DFT results

tetragonal OPd (P4_2/mmc), at 15 GPa / PBEsol / theoretical energy band gap 0.00 eV [experiment: OPd (P42/mmc) at ambient pressure: band gap = 1.0 eV]
In3La (Pm-3m) / PBEsol / polycrystalline Poisson's ratio ν (Hill average) 0.264 / polycrystalline longitudinal sound velocity 3.654 km s⁻¹ / polycrystalline shear wave velocity 2.070 km s⁻¹ / elastic Debye temperature θ_D 231.2 K [experiment: Debye temperature = 170 K (AuCu3 type, calorimetric, fit to heat capacity over 7-300 K)]
ferroelectric LiNbO3 (R3c), at 4 GPa / PBEsol / bulk elastic modulus 135 GPa [experiment: LiNbO3 (R3c) at ambient pressure: bulk modulus = 112 GPa]
ZrC (Fm-3m), on the lattice of TaC / r2SCAN / electrical resistivity at 300 K 8.4 micro-ohm cm [experiment: unstrained ZrC (cubic (A1), Fm-3m): resistivity = 42 μΩ cm]
rocksalt ClNa (Fm-3m) / GW (G0W0 from PBE) / theoretical energy band gap 8.12 eV [experiment: band gap = 8.5 eV (ClNa type)]
CuRh3 (Pm-3m) / PBEsol / crystal density 11.79 g cm⁻³ / ⟨d_NN⟩ 2.647 Å / cell length a 3.743 Å / mean bond length at the Rh site for 12-fold coordination 2.647 Å / mean bond length at the Cu site for 12-fold coordination 2.647 Å
ordered Ge0.25Si0.75 (P3m1) / HSE06 / theoretical minimum direct band gap 1.402 eV
HfNbC (R3m) / PBE / density of states N(E) averaged over approximately E_F ± 0.2 eV 0.658 states/eV per atom / average v_F 3.833 10⁵ m/s
K (Im-3m), -2.4% biaxial strain in the (110) plane, other dimensions held / PBEsol / density of states N(E) averaged over approximately E_F ± 0.2 eV 0.723 states/eV per atom / average v_F 8.362 10⁵ m/s / direction-averaged ω_p 4.300 eV / (ρλ)_avg over directions 21.15 10⁻¹⁶ Ω m² / strain energy 2.212 meV/atom / average in-plane normal stress (+ tensile, − compressive) -0.229 GPa [experiment: unstrained K (Im-3m): plasma energy = 3.9 eV]
Rb3W (Fm-3m) / r2SCAN (remark: doubtful: it includes the strain energy of another functional's geometry) / ΔE_mix vs. Im-3m Rb and Im-3m W 2078 meV/atom
D022 Al3Ti (I4/mmm) / r2SCAN / phonon contribution to the basal-plane electrical resistivity at 300 K 9.266 micro-ohm cm / ρ_c (phonon-limited, 300 K) 10.11 micro-ohm cm / total EPC strength λ 0.169 / electron mean free path at 300 K 16.00 nm [experiment: Al3Ti (I4/mmm): resistivity = 20 μΩ cm (film, approximate value)]
alpha-MoB2 (P6/mmm), at 5 GPa / PBEsol / cell length a 3.007 Å / lattice parameter c 3.259 Å / crystal density 7.647 g cm⁻³ / ⟨d_NN⟩ 1.951 Å / shortest Mo–neighbor distance in the first coordination shell 2.381 Å / largest Mo–ligand distance in the first coordination shell 2.381 Å [experiment: MoB2 (C32 (AlB2 type), P6/mmm) at ambient pressure: a = 3.039, c = 3.055 Å; MoB2 (hexagonal, P6/mmm) at ambient pressure: density = 8 g/cm³]